La3Ni2O6 in I4/mmm, F substituting for O (4-fold site), 1 in 18
functional: GGA-PBEsol
remark: doubtful
substitution energy E_sub: -1.53 eV

CaPdCuGa2 in I-4m2, (100) surface, 4.2 Å film
functional: r²SCAN+SOC
workfunction: 3.83 eV

AlInScY in No. 216, point defect V_Y[0], 32-atom simulation cell, with respect to the elemental phases
functional: r²SCAN
formation energy: 1.01 eV

A15 GeMo3, point defect Rh_Mo, on 1 of 24 sublattice sites
functional: r²SCAN+SOC
remark: doubtful: it includes the strain energy of another functional's geometry
substitution energy E_sub: 0.72 eV

Mo2NbW3 in No. 74, (110) face, thickness t = 8.1 Å
functional: HSE
remark: doubtful: it includes the strain energy of another functional's geometry
specific surface energy: 3.81 J/m²

Ca3Mg7Zn4 in No. 12
functional: PBEsol+D3(BJ)
electronic density of states near the Fermi level (within about 0.4 eV): 0.560 states/eV per atom

atokite (Pd3Sn), point defect Y_Sn, on 1 of 8 sublattice sites
functional: WC
remark: doubtful: it includes the strain energy of another functional's geometry
substitution energy E_sub: -1.27 eV

AlIrMo, (001) thin film, ~11 Å thick ({10-10} of the parent hexagonal lattice)
functional: HSE
calculated band gap: 0.00 eV

LaRuGe3 in I4mm, neutral Ge vacancy (6-fold site), 25-atom cell, from the pure elements
functional: r²SCAN
formation energy: 2.40 eV

Al2Ga4AsP5 in P1
functional: B1WC
calculated band gap: 2.34 eV

Ge3OZr5 in No. 193, point defect V_Zr[0] (8-fold site), simulation box of 36 atoms
functional: r²SCAN+D3(BJ)-ATM
electronic density of states near the Fermi level (within about 0.4 eV): 0.468 states/eV per atom

Ga2MnS3Te in No. 1, point defect Ga_Te[0], simulation box of 35 atoms
functional: r²SCAN+rVV10
cell spin magnetic moment: 24 Bohr magnetons
highest spin moment of any atom: 4.369 Bohr magnetons

Cu2ZnGeTe4 in I-42m, Co substituting for Cu, 1 in 8
functional: r²SCAN+rVV10
remark: doubtful: the moment doesn't fit the electron count, so bands are partly filled on this k-mesh
cell spin magnetic moment: 2.379 Bohr magnetons
highest spin moment of any atom: 2.149 Bohr magnetons

BiInSe3 in No. 62, (100) face, thickness t = 14.7 Å
functional: HISS
remark: doubtful: it includes the strain energy of another functional's geometry
specific surface energy: 0.35 J/m²

PbYb in No. 123, (110) face, thickness t = 10.0 Å
functional: GGA-PBEsol
calculated band gap: 0.00 eV

Cl6InLi2Rb in No. 148, (11-20) face, thickness t = 9.6 Å
functional: GGA-PBEsol
electron affinity (EA): 4.04 eV

BaCF in No. 12, point defect N_C, on 1 of 8 sublattice sites
functional: r²SCAN
a: 7.722 Å
length of lattice vector b: 4.364 Å
lattice parameter c: 7.565 Å
average nearest-neighbor distance at the doped site: 1.194 Å
volumetric strain based on volume per atom: -1.642 %

K2AuAgO4 in Pm, Hg substituting for Ag, 1 in 4
functional: BLYP+D3(BJ)
remark: doubtful: it includes the strain energy of another functional's geometry
substitution energy E_sub: -0.25 eV

C4Hf4MoN2Nb in No. 5
functional: GGA-PBEsol
electronic density of states near the Fermi level (within about 0.4 eV): 0.358 states/eV per atom
mixing energy relative to Hf4NbMoN6 and Hf4NbMoC6 in the Amm2 structure: -1.258 meV/atom

C4NbZr4 in No. 87, point defect Hf_Zr, on 1 of 16 sublattice sites
functional: r²SCAN
a: 7.328 Å
lattice parameter c: 4.716 Å
mean dopant-site bond length (CN = 5): 2.314 Å
volumetric strain based on volume per atom: -0.241 %

Ca2InBiN in P4/mmm, neutral N vacancy, 30-atom cell
functional: LDA
electronic density of states near the Fermi level (within about 0.4 eV): 0.189 states/eV per atom

CoGeTa in No. 216, point defect Ru_Co, on 1 of 8 sublattice sites
functional: GGA-PBEsol
substitution energy E_sub: 1.54 eV

AsNOTh2 in No. 156, point defect V_Th[0] (next to 3 N and 1 O), 30-atom simulation cell, with respect to the elemental phases
functional: GGA-PBEsol
formation energy: 10.05 eV

PtS2Se4Sn2 in No. 12
functional: vdW-DF-cx
calculated band gap: 0.74 eV